Simulation summary

Al1 In1 Se6 Zn3 (R3), neutral selenium monovacancy (V_Se) (next to 1 Al, 1 In and 1 Zn), 33-atom supercell, referenced to the pure elements; hybrid DFT (HSE06); E_form 2.62 eV
Ru2 Sc1 Zr1 (Fm3̄m), neutral scandium monovacancy (V_Sc), 32-atom supercell, referenced to the pure elements; PET-MAD-S 1.6 (machine-learned potential); E_form 4.78 eV
Mo2 Nb1 Se2 Te4 (P3m1), neutral tellurium monovacancy (V_Te) (site 3 of 4), 36-atom supercell, referenced to the pure elements; r²SCAN+SOC (remark: doubtful: it includes the strain energy of another functional's geometry); E_form 2.48 eV
In1 Pd7 Sb2 (I4/mmm), neutral palladium monovacancy (V_Pd) (8-fold site), 30-atom supercell, referenced to the pure elements; r²SCAN+SOC (remark: doubtful: it includes the strain energy of another functional's geometry); E_form 1.00 eV
Mg2Au (Pnma), neutral Mg interstitial, 24-atom cell, Mg-rich; PBEsol+D3(BJ) (remark: doubtful: it includes the strain energy of another functional's geometry); E_form 0.96 eV
Ga4Al3P3As4 (Cm), neutral As-on-Al antisite (next to 1 As and 3 P), 28-atom cell, from the pure elements; DFT-PBEsol; E_form 2.52 eV
Co1 F6 Hf1 (R3̄), neutral oxygen interstitial defect (Oᵢ), 32-atom supercell, referenced to the pure elements; DFT-PBEsol (remark: doubtful); E_form 0.44 eV
Hf1 Ta2 Te8 Zr1 (P3̄m1), neutral interstitial tellurium (Teᵢ), 36-atom supercell, referenced to the pure elements; TM (remark: doubtful: it includes the strain energy of another functional's geometry); E_form 1.27 eV
Ca2 Ge1 Si3 Zn4 (P4̄m2), neutral zinc monovacancy (V_Zn) (site 1 of 3), 30-atom supercell, referenced to the pure elements; DFT-PBEsol; E_form 1.10 eV
SnIn2GeP4 (Fmm2), neutral Ge vacancy, 32-atom cell, from the pure elements; DFT (LDA) (remark: doubtful: it includes the strain energy of another functional's geometry); E_form 1.15 eV
HfZr3Sb2As2 (P3m1), neutral Zr vacancy (site 2 of 3), 32-atom cell, from the pure elements; DFT-PBEsol; E_form 3.19 eV
ordered PbS₀.₇₅Se₀.₂₅ (R3̄m), neutral sulfur monovacancy (V_S) (site 2 of 2), 32-atom supercell, referenced to the pure elements; DFT (LDA) (remark: doubtful: it includes the strain energy of another functional's geometry); E_form 2.60 eV
Bi2 S2 Se1, neutral bismuth monovacancy (V_Bi) in a sheet, 35-atom supercell, referenced to the pure elements; DFT-PBEsol; E_form 4.05 eV
Al3 B1 N2 P2 (P3m1), neutral oxygen interstitial defect (Oᵢ), 32-atom supercell, referenced to the pure elements; vdW-DF-cx (remark: doubtful: it includes the strain energy of another functional's geometry); E_form -2.52 eV
Cd4 Se7 Te1 Zn4 (Pmm2), neutral zinc monovacancy (V_Zn) (site 1 of 4), 32-atom supercell, referenced to the pure elements; DFT (r2SCAN); E_form 3.50 eV
SnGe3S2Se2 (R3m), neutral Sn-on-Ge antisite (site 3 of 3), 32-atom cell, from the pure elements; PET-MAD-S 1.6 (machine-learned potential) (remark: doubtful: it relaxed to a cell whose proportions differ from the given one's by over 8%); E_form -0.37 eV
Ag1 Mg1 Sn1 (F4̄3m), neutral antisite tin on the silver sublattice (Sn_Ag), 24-atom supercell, referenced to the pure elements; DFT-PBEsol (remark: doubtful); E_form 0.46 eV
Ga5Al3P2As6 (Pm), neutral Al vacancy (site 1 of 3), 32-atom cell, from the pure elements; hybrid DFT (HSE06) (remark: doubtful: it includes the strain energy of another functional's geometry); E_form 4.75 eV
CsCr5S8 (C2/m), neutral Cr vacancy (site 3 of 3), 28-atom cell, from the pure elements; MACE-MPA-0 (machine-learned potential) (remark: not the ground state); E_form 2.57 eV
ordered CdS₀.₂₅Se₀.₇₅ (Pm), neutral interstitial cadmium (Cdᵢ), 32-atom supercell, referenced to the pure elements; r²SCAN+D3(BJ); E_form 2.09 eV
FeCoNi2 (P4/mmm), neutral Ni vacancy, 32-atom cell, from the pure elements; DFT (r2SCAN); E_form 2.05 eV
molybdenum monoarsenide (P3m1), neutral interstitial arsenic (Asᵢ), arsenic-rich, 36 atoms/cell; optPBE-vdW; E_form 5.19 eV
Al1 C4 Ta1 Ti6 (P6̄m2), neutral titanium monovacancy (V_Ti) (site 1 of 3), 48-atom supercell, referenced to the pure elements; PET-OMAD-S (machine-learned potential); E_form 5.36 eV
CaPdO3 (P6322), neutral O vacancy, 30-atom cell, from the pure elements; MACE-MPA-0 (machine-learned potential); E_form 1.99 eV